Simulation summary

RuAl in Pm-3m, no. 221, Sn impurity, rich limits set by the pure elements or spontaneous vacancies, ignoring other compounds / optB86b-vdW on r2SCAN geometries (remark: the same calculation in r2SCAN missed its lab check; this route is in doubt) / equilibrium activation energy of diffusion by Al vacancies, from its most stable site (Ru-rich): 5.27 eV / equilibrium activation energy of diffusion by Al vacancies, from its most stable site (Al-rich): 7.84 eV
CuAl2 in I4/mcm, no. 140, Fe impurity, rich limits set by the pure elements or spontaneous vacancies, ignoring other compounds / r²SCAN (remark: this method missed its lab check; this route is in doubt) / equilibrium activation energy of diffusion by Al vacancies, from its most stable site (Cu-rich): 2.22 eV / equilibrium activation energy of diffusion by Al vacancies, from its most stable site (Al-rich): 3.19 eV